First-principles data

According to r²SCAN, As4 In5 P1 (#44) has a crystallographic density D_x of 5.380 g/cm3, an average nearest-neighbor distance ⟨d_NN⟩ of 2.611 Å, a unit-cell parameter a of 4.291 Å, a unit cell dimension b of 21.46 Å, a c lattice constant of 6.065 Å and an average distance from In to its 4 nearest neighbors of 2.628 Å.
At the PBEsol level, LaPdZnSi2 (I-4m2) shows an atomic volume of 17.7 A^3/atom.
At the HSE06 level, Ge1 In1 Zn5 (#123) shows a computed VBM–CBM gap of 0.00 eV.
According to rVV10, Au2 Hf1 Zn1 (#225) has a density of states within about 0.2 eV of the Fermi energy of 0.443 states/eV per atom and a mean Fermi speed of 7.071 10⁵ m/s.
At the HSE06 level, As2 B3 In1 Sb2 (#115) shows a computed VBM–CBM gap of 0.53 eV.
At the PBEsol level, Al2 Au1 Nb1 (#123) (biaxial ε_∥ = -2%, (100) plane) shows a density of states within about 0.2 eV of the Fermi energy of 0.384 states/eV per atom, a mean Fermi speed of 4.572 10⁵ m/s, a ΔE vs. the undeformed cell of 9.366 meV atom⁻¹ and a mean in-plane stress (negative in compression) of -4.688 GPa.
According to PBEsol, La1 O6 Pb1 Sb1 (#149) (external pressure of 20 GPa) has an atomic volume of 13.0 A^3/atom.
At the rev-vdW-DF2 level, Cu1 Mo1 Ti2 (#123) shows a formation energy per atom of -0.15 eV atom⁻¹.
According to r2SCAN+rVV10, Mg1 Rh4 Zn3 Zr4 (#107) (-2.4% uniaxial deformation along [001]) has an atomic volume of 16.4 A^3/atom.
According to r2SCAN+rVV10, Au2 Cu2 Sb1 Sn1 (#107) has a density of states within about 0.2 eV of the Fermi energy of 0.291 states/eV per atom.
At the HSE06 level, Ag1 La1 Pt2 Tl2 (#66) shows a density of states within about 0.4 eV of the Fermi energy of 0.524 states/eV per atom, an isotropic shear modulus μ (Hill approximation) of 32.62 GPa, a Young's modulus (Voigt–Reuss–Hill average) of 88.33 GPa, a ν_VRH of 0.354, a longitudinal acoustic velocity (polycrystalline average) of 3.329 km s⁻¹ and a transverse sound velocity v_t of the polycrystalline aggregate of 1.583 km s⁻¹.
According to SCAN+rVV10, Be1 Cu2 Sn1 Te4 (#82) (remark: doubtful: the gap is so narrow that the bands may be crossed or inverted) has a computed min. direct gap of 0.266 eV.